DFT results

At the r²SCAN level, CaYZnIn (P4mm) shows a mean Bader basin volume (Ca) of 15.4 Å³, a mean Bader basin volume (Y) of 18.3 Å³, a mean Bader basin volume (Zn) of 30.4 Å³ and a mean Bader basin volume (In) of 37.5 Å³.

According to r²SCAN, CuSi2P3 (Imm2) has an absorption of a small sphere in water (400 to 700 nm) of 2.9 μm²/μm³ and an absorption of a small sphere in water (700 to 1350 nm) of 0.45 μm²/μm³.

According to r2SCAN+rVV10, Rb2GdTmS4 (P-3m1) has a distance to the next valence band of its spin of 0.00 eV.

At the r²SCAN level, In3Pd2Ti3 (P-62m) shows an electrons per atom (filled shells, Ti 3d) of 2.8, a band centre from the Fermi level (filled shells, Ti 3d) of -1.70 eV, an electrons per atom (filled shells, Pd 4d) of 9.2, a band centre from the Fermi level (filled shells, Pd 4d) of -3.85 eV, an electrons per atom (filled shells, In 5s) of 1.1 and a band centre from the Fermi level (filled shells, In 5s) of -6.01 eV.

According to r²SCAN, CuCaSrGe3 (Fmmm) has a reflectance (450 nm) of 47 %, a reflectance (550 nm) of 45 %, a reflectance (633 nm) of 43 % and a reflectance (650 nm) of 43 %.

According to r²SCAN, Be13Zr (Fm-3c) has a mean Bader charge (Zr) of 1.53 e and a mean Bader charge (Be) of -0.12 e.

According to r²SCAN, AuAg3F6 (P21/c) has a volume of 15 Å³/atom.

At the r²SCAN level, CuNi3 (R-3m) shows a reflectance (450 nm) of 65 %, a reflectance (550 nm) of 67 %, a reflectance (633 nm) of 69 % and a reflectance (650 nm) of 68 %.